formula	system	theory	remark	result
iodine transfer from adsorbed SiIN(C(CH3)(NCH3))(CH3) to the Co/Si-terminated CoSi(100) surface leaving adsorbed SiN(C(CH3)(NCH3))(CH3)	-	harmonic transition-state theory on rev-vdW-DF2	this method missed its lab check on barriers; an adsorbate has partly split; close to its periodic image, so may depend on the cell's size	log₁₀ of the forward rate constant k_f (s⁻¹) at 200 °C 11.2; log₁₀ of the forward rate constant k_f (s⁻¹) at 300 °C 11.5; log₁₀ of the forward rate constant k_f (s⁻¹) at 400 °C 11.8
bare Pt(111) versus amorphous SiO2 with 4.1 OH per nm²	initial uptake of HfCl4 after the inhibitor acetic acid (100 Pa; a full layer wherever it stays), precursor at 10 Pa	transition-state theory on r²SCAN+rVV10 (no better than guessing on published processes)	this method missed its lab check on sticking probabilities; first steps on ideal surfaces, not a film's selectivity; one patch of a glass that a learned potential made; the limits are for a further step that takes 1 s or no time; the slab has a lower form; this approach missed its lab check on selectivity; uptake on Pt(111) is rough; uptake on SiO2 may be too low	lower estimate of log10 of the relative uptake rate, Pt(111) vs. SiO2, at T = 150 °C 0.0; lower estimate of log10 of the relative uptake rate, Pt(111) vs. SiO2, at T = 250 °C 1.0; upper limit of the common logarithm of the uptake rate on Pt(111) divided by that on SiO2, 150 °C 2.5; upper limit of the common logarithm of the uptake rate on Pt(111) divided by that on SiO2, 250 °C 2.9